First-principles data

α-cristobalite SiO₂(101) surface with 4.9 single silanol groups per nm², band of the O-H stretch of OH bonded to Si (one mode per cell) at the reacting site after the step O-H* + SiH2I2 → O-SiH2I* + HI, 1.6 nm² cell
functional: rev-vdW-DF2
remark: such values missed their lab check in r2SCAN+rVV10; the product may have lower forms
vibrational frequency in the harmonic approximation: 3708 1/cm

amorphous HfO₂ with 6.7 OH/nm², band of the bend of OH bonded to two Hf (the highest in wavenumber of 5 such; one mode per cell) at the reacting site before the step O-H* + MoO2Cl2 → O-MoO2Cl* + HCl, 1.2 nm² cell
functional: rev-vdW-DF2
remark: such values missed their lab check in r2SCAN+rVV10; one small patch, and a learned potential made the glass
vibrational frequency in the harmonic approximation: 941 1/cm